cyclic adsorbate cyclo[C(CHCH)CHCHCHCH] on a Ru(0001) slab
functional: rev-vdW-DF2
net charge of the adsorbed species by Bader analysis: -0.75 e
work function shift on adsorption at 1 adsorbate per 1.02 nm²: -0.94 eV
top harmonic vibrational frequency of the adsorbed species: 3104 cm-1